{"compound": "hydroxylated monoclinic HfO2(-111), with 2.3 terminal OH and 2.3 bridging OH per nm²", "system": "O atom (in C6H18HfN3O3; bonded to 2 O) of the adsorbed product of the step O-Hf(NMe2)3* + O3 → O-Hf(NMe2)2(NMeCH2-OOOH)* (earlier: Hf(NMe2)4 binds at O-H and loses NMe2 as HNMe2), coverage 0.76 per nm²", "method": "r2SCAN ΔSCF on r2SCAN+rVV10 geometries", "remark": "its lab check passed, but had no case like this; the product may have lower forms; less sure, as electrons probably drifted into a level that the hole pulls down", "core-level O 1s binding energy (from the vacuum level of the adsorbate-free surface, calibrated to one measured line) [eV]": 539.25, "core-level O 1s binding-energy shift (relative to the substrate's own line) [eV]": 4.04, "final-state (screening) part of the O 1s shift (relative to the substrate's own line) [eV]": 0.08}
{"compound": "α-cristobalite SiO2(101) with 4.9 Q³ silanols/nm²", "system": "surface O atom (bonded to H and Si, and to Hf of the adsorbate; level with the adsorbate-free surface's top heavy atom) beside the adsorbed product of the step O-Hf(NEtMe)3* + NH3 → O-Hf(NH2)(NEtMe)2* + HNEtMe (earlier: Hf(NEtMe)4 binds at O-H and loses NEtMe as HNEtMe), 0.61 nm⁻² coverage", "method": "r2SCAN ΔSCF on r2SCAN+rVV10 geometries", "remark": "its lab check passed, but had no case like this; the product may have lower forms", "core-level O 1s binding energy (from the vacuum level of the adsorbate-free surface, calibrated to one measured line) [eV]": 538.97, "core-level O 1s binding-energy shift (relative to the substrate's own line) [eV]": 0.99, "initial-state part of the O 1s shift (relative to the substrate's own line) [eV]": 0.84, "final-state (screening) part of the O 1s shift (relative to the substrate's own line) [eV]": 0.15}
{"compound": "amorphous Al2O3 with 7.2 OH per nm²", "system": "surface O atom (bonded to H and 2 Al; donating an H bond to O; 2.5 Å below the adsorbate-free surface's top heavy atom) beside reacted PCl3 (split into Cl2P (on O) and HCl (with H from the slab, with no bond to the surface)), coverage 0.90 per nm²", "method": "HSE06 ΔSCF on r2SCAN+rVV10 geometries", "remark": "its lab check passed, but had no case like this; one small patch, and a learned potential made the glass; the surface is metastable, as it has a lower form; other products may be lower", "core-level O 1s binding energy (from the vacuum level of the adsorbate-free surface, calibrated to one measured line) [eV]": 537.84, "core-level O 1s binding-energy shift (relative to the substrate's own line) [eV]": 1.84}